Calculated properties

r2SCAN+rVV10 gives a freestanding SnO2 thin film with (001) surfaces and 5 cation layers derived from the orthorhombic α-PbO2-type structure (Pbcn) (indexed on a 4.7 × 5.7 × 5.2 Å cell, bare) (remark: not checked against measurements) a surface stress along the cell's 4.72 Å edge (positive if tensile) of 3.04 N/m, a surface stress perpendicular to the cell's 4.72 Å edge (positive if tensile) of 2.71 N/m and a magnitude of the shear surface stress along the cell's 4.72 Å edge of 0.00 N/m.